crystal; space group; case; theory; remark; energy of solution ΔE_sol (ZPE not included) [eV]
platinum dialuminide (PtAl2); Fm-3m; carbon interstitial, energetically preferred site, relative to C in diamond; RPBE on rescaled r2SCAN geometries; "not checked against measurements; the lowest interstitial has a host atom off its site, which may take a high barrier to reach; in the undisturbed crystal it would dissolve less, bind to vacancies more strongly and perhaps move faster"; 2.28